First-principles data

compound & system & method & remark & result \\
\hline
monoclinic hafnium oxide & point defect K_Hf & HSE06 hybrid DFT & - & nearest-neighbour distance d_NN of K (neighbour: O), charge +1 2.32 Å; off-center distance of the K dopant, charge state +1 0.94 Å; nearest-neighbour distance d_NN of K (neighbour: O), charge 0 2.29 Å; off-center distance of the K dopant, charge state 0 0.22 Å; nearest-neighbour distance d_NN of K (neighbour: O), charge -1 2.30 Å; off-center distance of the K dopant, charge state -1 0.20 Å \\
nitrogen substituting for oxygen in amorphous indium gallium zinc oxide (In:Ga:Zn = 2:1:1) & avg. over sites & HSE06 (relaxed in HSE06) & a learned potential made the glass; not checked against measurements, and a related check on crystals missed & (0/1+) charge transition level below the CBM 0.74 eV; (1−/0) charge transition level below the CBM 0.85 eV; (1−/1+) charge transition level above the VBM 1.61 eV; (0/1+) charge transition level above the VBM 1.65 eV; (1−/0) charge transition level above the VBM 1.54 eV \\
clean (110) surface of tungsten & trimethylaluminium adsorbed on a full inhibitor layer of bis(dimethylamino)dimethylsilane (bound by SiMe2(NMe2)2 → SiC4H12N* + C2H6N*; 1.3 per nm²), less one molecule per cell,, lateral cell area 1.48 nm², under 10 Pa of gas & transition-state theory on optB88-vdW//r2SCAN+rVV10 & not checked against measurements; with estimated vibrations & log10 θ_mol,eq (fractional, non-reactive) at 250 °C 0.0 \\
gas-phase dissociation Nb(NtBu)F2 → Nb(NtBu)F + F & - & B2GP-PLYP-D3(BJ)//ωB97X-D3(BJ) & not checked against measurements & bond dissociation energy at 0 K 6.45 eV \\
F-for-O substitution in amorphous Ga-Zn oxide with 5 Ga to every 1 Zn & charge -1, as a fluoride ion, with two electrons trapped near it, with F bonded to Ga at 1.83 Å, Ga at 2.14 Å & r2SCAN meta-GGA & a learned potential made the glass & highest harmonic vibrational frequency of the defect atoms (host fixed) 514 1/cm; net Bader charge of that fluorine atom -0.79 e \\
amorphous In-Ga-Zn oxide (In:Ga:Zn = 1:1:2) & O atom (bonded to 2 Ga and 1 Zn; 3.01 Å from the defect) at an O vacancy (charge 0; the missing O was bonded to 2 Ga and 1 Zn; nearest metals Ga at 1.5 Å, Ga at 1.8 Å, Ga at 3.2 Å, Zn at 3.3 Å and Zn at 3.4 Å) & r2SCAN meta-GGA & such values missed their lab check; a learned potential made the glass; includes a lasting rearrangement of the glass & ¹⁷O quadrupole coupling constant (C_Q) -4.17 MHz; electric-field-gradient (EFG) asymmetry η 0.29 \\
Ta_i in amorphous Cu50Ta50 & initial guess: largest voids, structure relaxed, mean across sites & r2SCAN meta-GGA & a learned potential made the glass & Q_B(Ta), relaxed site 0.49 e; Ta Bader volume at the local minimum 16.4 Å^3; magnetic moment of Ta at its equilibrium site 0.0 μ_B; distance from Ta to its nearest neighbor at rest 2.55 Å \\
gas-phase dissociative ionization e⁻ + NtBu → (CH3)2CN⁺ (rearranged) + CH3 + 2 e⁻ & parent molecule: tert-butylnitrene & B2GP-PLYP-D3(BJ)//ωB97X-D3(BJ) & not checked against measurements & 0 K thermochemical limit for the reaction 6.80 eV \\
Mo in place of one N atom in the top plane of the TiN(100) surface & optimized geometry has Mo off its nominal site & rev-vdW-DF2 & this method missed its lab check on pure metals & substitution energy (Mo taken from solid Mo, N returned to gaseous NH3 minus 3/2 H2) 5.12 eV; impurity segregation energy, E(this site) − E(same site type 4.3 Å deep) -4.90 eV \\
Cl at the [1-10] Σ19 (116) symmetric tilt grain boundary in bcc Mo & area per solute atom of 0.61 nm² & RPBE & only its sign in r2SCAN was checked against measurements & effect of solute on work of separation, per solute atom, Rice-Wang (positive = cohesion-enhancing, negative = embrittling), without solute rearrangement to other surface sites -3.40 eV \\
a free-standing (110) film of 6 cation layers cut from tetragonal (P42/nmc) ZrO2 & indexed on a 3.6 × 3.6 × 5.2 Å cell, with 2 HF taken up on each face per 26 Å² cell & r2SCAN on r2SCAN+rVV10 geometries & not checked against measurements & surface energy (mean of both faces, relative to the crystal and free HF at 0 K) -1.08 J/m2; formation energy relative to monoclinic P21/c bulk and gas-phase HF at 0 K -218.0 meV per cation; energy of the uncleaved crystal above the bulk monoclinic phase (space group P21/c) 79.8 meV per cation; reaction energy per HF taken up by the bare film (negative if exothermic) -2.441 eV \\
gas-phase dissociative electron attachment e⁻ + YMe3 → YMe2⁻ + CH3 & - & B2GP-PLYP-D3(BJ)//ωB97X-D3(BJ) & not checked against measurements & 0 K thermochemical limit for the reaction 1.80 eV \\